* rhombohedral Ti₂CN [R3̄m, No. 166], under uniaxial strain of -2.4% in the [11̄00] direction: DFT-PBE density of electronic states g(E) within roughly 0.2 eV on either side of the Fermi level 0.329 states/eV per atom, mean carrier speed at the Fermi energy 5.961 10⁵ m/s, E(ε) − E(0) 8.514 meV/atom, applied uniaxial stress (σ > 0 for tension) -11.48 GPa
* rhombohedral ZrBr [R3̄m, No. 166], +2.4% equibiaxial strain in (0001): r²SCAN+rVV10 (remark: doubtful) density of electronic states g(E) within roughly 0.2 eV on either side of the Fermi level 0.150 states/eV per atom